Computed values

Crystal  System  Method  Remark  Internuclear distance of the boron-fluorine bond [Å]  Interatomic distance of the B-N bond (adsorbate to substrate) [Å]  z coordinate relative to the highest non-hydrogen atom of the slab without adsorbate [Å]
(0001) face of AlN with three quarters of its outermost aluminum atoms bound to NH2 and the remainder to NH3  B atom (bonded to 3 F, and to N of the surface) of intact adsorbed BF3, at a coverage of 1.00/nm²  r²SCAN+rVV10  the slab has an unscreened polarization field  1.39  1.61  1.6